Zr2Sn3S5Se5 (Cm), sheet, 2 layers by rVV10 => cleaving energy 0.4 J/m2
GeGa4Se7 (Pc), neutral Ga vacancy (site 1 of 4), 48-atom cell by r²SCAN => total magnetic moment per cell 1 μ_B, largest atomic spin magnetic moment 0.299 μ_B
MnAg3S4(100) slab (I-42m, no. 121), film thickness 5.6 Å by r²SCAN => ionization potential 5.6 eV
AuAg2In (I4/mmm), Ni substituting for Ag, 1 in 18 by PET-OMat-S (machine-learned potential) => energy of substitution 0.4 eV
TaMoReSe6 (Cm, no. 8), nanosheet, 1L nanosheet by r2SCAN+rVV10 => electron affinity χ 4.2 eV
Ca2TeF2 (I4/mmm), Ag substituting for Ca, 1 in 10 by rMS-RPBEl => calculated maximum gap around the Fermi energy 1.308 eV, calculated highest occupied to lowest unoccupied eigenvalue gap 0.000 eV
Rh3Pt5 (C2, no. 5), neutral platinum monovacancy (V_Pt) (next to 6 Pt and 6 Rh), 32-atom supercell, Pt-rich conditions by GGA-PBEsol => energy of formation 1.4 eV
NaTlO2 (P63/mmc) by HSE => calculated maximum gap around the Fermi energy 1.803 eV, calculated highest occupied to lowest unoccupied eigenvalue gap 1.803 eV
VPd2NiGe2(001) slab (P2_1/m, no. 11), film thickness 14.4 Å by GGA-PBEsol => work function Φ 4.4 eV
PbSnSTe (Cm), (010) surface, 4.3 Å film by PET-OMat-S (machine-learned potential) => surface energy 0.1 J/m2
Ir2MnTe6, (010)-oriented film, ca. 8 Å thick, in the ordered crystal's own setting, outermost Ir sites occupied by Nb by HSE => calculated Eg 0.0 eV
ZrPd5In4(110) slab (P4/mmm, no. 123), film thickness 9.4 Å by r²SCAN (remark: doubtful) => density of states within about 0.2 eV of the Fermi energy 0.417 states/eV per atom
nickel(II) chloride (P6_3mc, no. 186), aluminum atom occupying a nickel lattice site (Al_Ni), 1 out of 18 by MN15 => total magnetic moment per cell 33 μ_B, largest atomic spin magnetic moment 1.571 μ_B
fluorite-type PtAl2 (Fm-3m), Mo substituting for Pt, 1 in 16 by M06-SX => density of states within about 0.4 eV of the Fermi energy 0.281 states/eV per atom
Zr5Ge3 (P6_3/mcm, no. 193), tin atom occupying a germanium lattice site (Sn_Ge), 1 out of 12 by HSE => density of states within about 0.4 eV of the Fermi energy 0.392 states/eV per atom
CoCu3Sn6(001) slab (P2_1/c, no. 14), film thickness 18.2 Å by optPBE-vdW => work function Φ 4.4 eV
AlSeAt (C2/m, no. 12), neutral astatine self-interstitial (At_i), 36 atoms per supercell by DD-PBE0 (remark: doubtful) => calculated maximum gap around the Fermi energy 1.353 eV, calculated highest occupied to lowest unoccupied eigenvalue gap 1.353 eV
Na2SVO4F3 (P-1), neutral V vacancy (site 1 of 2), 44-atom cell by r²SCAN => total magnetic moment per cell 3 μ_B, largest atomic spin magnetic moment 0.846 μ_B
NaAlPo2(101) slab (I4/mcm, no. 140), film thickness 8.0 Å by r²SCAN => electron affinity χ 3.3 eV
cadmium indate (I4_1/amd, no. 141), platinum atom occupying an indium lattice site (Pt_In), 1 out of 8 by HSE (remark: doubtful) => total magnetic moment per cell 0.250 μ_B, largest atomic spin magnetic moment 0.115 μ_B
Ti2Ta2Ru3Cu (R3m, no. 160) by BEEF-vdW => density of states within about 0.4 eV of the Fermi energy 0.785 states/eV per atom
GdLa2O3(10-10) slab (P-3m1, no. 164), film thickness 9.2 Å by HSEsol => density of states within about 0.2 eV of the Fermi energy 0.258 states/eV per atom, spin polarization P close to the Fermi level 8.75 %
Cd3SSe2 (P3m1), neutral S vacancy (site 1 of 2), 36-atom cell, from the pure elements by r²SCAN => energy of formation 3.1 eV
ScCu4P2(11-20) slab (R-3m, no. 166), film thickness 3.9 Å by HSE (remark: doubtful: it includes the strain energy of another functional's geometry) => surface energy 1.0 J/m2